First-principles data

compound, symmetry, system, theory, remark, result
monoclinic TlHfSe2Cl, "P21/m, no. 11", -, r2SCAN+rVV10, -, calculated bandgap 1.29 eV
tetragonal Cu2CdSiSe4, "I-42m, no. 121", "sulfur incorporated on the selenium sublattice, 1 in 16", r²SCAN, -, substitution energy E_sub -0.29 eV
orthorhombic Hf2Ir5Pt, "Pbam, no. 55", "neutral iridium vacancy defect (site 3 of 3), 32-atom cell", MS-PBEl, -, DOS near EF (about ±0.4 eV) 0.656 states/eV per atom
triclinic InAg8Te6, "P1, no. 1", middle pair, HSE, doubtful: it includes the strain energy of another functional's geometry, E(pair) − E(isolated defects) -0.862 eV
rhombohedral Y3ScO6, "R-3, no. 148", "manganese incorporated on the yttrium sublattice, 16.7% Mn", r²SCAN, -, calculated largest gap near EF 1.609 eV; calculated occupied-unoccupied gap 1.609 eV
tetragonal BaPtGe3, "I4mm, no. 107", "iron incorporated on the platinum sublattice, 1 in 5", PET-OMat-S (machine-learned potential), -, substitution energy E_sub 1.84 eV
tetragonal Sr2Pt3PdAl4, "P-4m2, no. 115", "neutral platinum vacancy defect (4-fold site), 30-atom cell, from the pure elements", GGA-PBEsol, -, E_form 2.33 eV
monoclinic Y2CrCo2Al, "C2/m, no. 12", -, PBEsol+SOC, -, calculated bandgap 0.00 eV
ZrOHBr, R3m, -, r2SCAN+D3(BJ), -, cell length a 3.383 Å; cell length c 17.69 Å; theoretical density 5.345 g/cm³; nearest-neighbor distance averaged over all atoms 2.189 Å; mean bond length at the O site for 6-fold coordination 2.235 Å
tetragonal WPt9In2, "P4/mmm, no. 123", -, PET-MAD-S 1.6 (machine-learned potential), -, C44 83.08 GPa; VRH Poisson's ratio 0.321
rhombohedral MgS2C2O6F6, "R-3, no. 148", "isolated sheet, 1 layer", TASK, -, VBM depth below vacuum 8.56 eV
In6GaAlN8, P3m1, "neutral N interstitial, 32-atom cell", GGA-PBEsol, -, calculated largest gap near EF 0.516 eV; calculated occupied-unoccupied gap 0.000 eV